Calculated properties

orthorhombic Ca₂AgZn₂ (space group Immm) by DFT (PBEsol) → bulk modulus B0 48 GPa
orthorhombic Ga₅N₄Sb (space group Imm2), keeping the Ga₅N₄As lattice by DFT (PBEsol) → D(E) averaged from about 0.2 eV below to about 0.2 eV above EF 0.167 states/eV per atom
tetragonal MgScZr₂ (space group P4mm) by AM05 → D(E) averaged from about 0.2 eV below to about 0.2 eV above EF 1.171 states/eV per atom, average band velocity magnitude at EF 1.973 10⁵ m/s
HgB2C8N8 (space group P-3m1), -3% biaxial strain in the (0001) plane by rVV10 → mean atomic volume 16.0 Å³ per atom
cubic ZrV₄W (space group F-43m), at 6 GPa by DFT (PBEsol) → D(E) averaged from about 0.2 eV below to about 0.2 eV above EF 1.383 states/eV per atom
tetragonal HfNi₂Si₂ (space group I4/mmm), +2% axial strain along [001] at fixed cross-section by revTPSS → D(E) averaged from about 0.2 eV below to about 0.2 eV above EF 0.567 states/eV per atom, E(ε) − E(0) 4.618 meV/atom, uniaxial tensile stress (negative in compression) 5.761 GPa
LaAgMg3In2 (space group P-4m2) by TM → ΔHf -0.22 eV per atom
tetragonal La₅AuS₈ (space group I-4) by vdW-DF-cx (remark: doubtful: it includes the strain energy of another functional's geometry) → ΔHf -2.06 eV per atom